{"formula": "K3NbSe4", "sg": "Pnma", "xc": "HSE06", "computed energy band gap [eV]": 2.66}
{"formula": "BeS", "sg": "R3m", "xc": "HSE06", "computed energy band gap [eV]": 4.10, "experiment": "BeS (F-43m): band gap = 5.5 eV"}
{"formula": "Ac2CuO4", "sg": "I4/mmm", "xc": "r2SCAN", "computed energy band gap [eV]": 0.08}
{"formula": "K3Ru2Br9", "sg": "P6_3/m", "xc": "r2SCAN+rVV10", "computed energy band gap [eV]": 0.43}